DFT results

Crystal, Space group, Theory, Result
lanthanum zinc antimonide (LaZnSb), P3m1, r2SCAN+rVV10, Sb 5s orbital occupancy per atom 1.6; EF-referenced center of mass of the occupied Sb 5s partial DOS -10.32 eV; Sb 5p orbital occupancy per atom 4.0; EF-referenced center of mass of the occupied Sb 5p partial DOS -3.42 eV
Cs2(HF)(HF2)Cl, Fmm2, r2SCAN meta-GGA, effective hole mass parallel to b 4.0 mₑ; hole effective mass along the a axis 11 mₑ